DFT results

We ran OFR2 on Cu on the Cr site in C11b Cr2Al (1/18 substitution) and found that its density of electronic states g(E) within roughly 0.4 eV on either side of the Fermi level is 0.712 states/eV per atom.